Formula, System, Method, Remark, Average inverse phonon lifetime due to defects at 0.5 THz [ns⁻¹], Average inverse phonon lifetime due to defects at 1 THz [ns⁻¹]
wurtzite ZnO, "H in an interstitial position (Hᵢ), charge +1, no free-carrier scattering, 1e20 defects/cm³", HSE06 (partly with r2SCAN force constants) + T-matrix and Boltzmann transport, "the same calculation in r2SCAN missed its lab check on dopants that give free carriers; the defect's scattering is probably a little low; the longest shear waves are probably too slow; rough, as an atom is too loosely held to be harmonic", 0.17, 3.8